formula & system & method & remark & result \\
\hline
the fourth transition state in the aqueous cleavage of the Ti-O bond of Ti(OH)F2-OTi(OH)3 (a cluster model of TiO2) by H3PO4 & 3 further explicit waters, etchant at 1 mol/L, a path on which the metal first binds the new group; at this point: Ti-O breaks & ωB97M-V/SMD//B3LYP-D4 & - & Wiberg bond order between the central Ti and the leaving O 0.05; intrinsic atomic orbital (IAO) charge on the Ti center 1.58 e; q_IAO(leaving O) -0.77 e \\
the intermediate in the aqueous cleavage of the Sn-O bond of Sn(OH)2F-OSn(OH)3 (a cluster model of SnO2) by H3PO4 & 3 further explicit waters, etchant at 1 mol/L, a path on which the metal first binds the new group; at this point: with the bond whole and a new group other than water on the metal & ωB97M-V/SMD//B3LYP-D4 & - & Wiberg bond order between the central Sn and the leaving O 0.41; intrinsic atomic orbital (IAO) charge on the Sn center 2.01 e; q_IAO(leaving O) -0.84 e \\
Al(CH₃)₃I* → Al(CH₃)₃* + I* on θ-CuAl₂(101) (Al/Cu-terminated) & - & optB88-vdW//rev-vdW-DF2 & the same calculation in rev-vdW-DF2 missed its lab check; only an estimate, as no saddle converged & activation energy from the adsorbed reactant 0.08 eV \\
aqueous In(OH)₂(H₂O)-AsH₂ + HF reaction (In–As cleavage, InAs cluster model) & 1 M etchant, 3 more waters treated explicitly, bond from the metal to the incoming group forms first & ωB97M-V/SMD//B3LYP-D4 & this method missed its lab check; includes the metal's uptake of water; the metal may hold too few waters & free energy of the product complex with respect to the isolated reactants at 25 °C 12.2 kJ mol⁻¹ \\